Calculations on ordered Mg0.2Hg0.8Se (R3m, No. 160) (lattice parameters set to MgCd4Se5 values) with B3LYP+SOC yield a calculated VBM–CBM gap of 0.3 eV.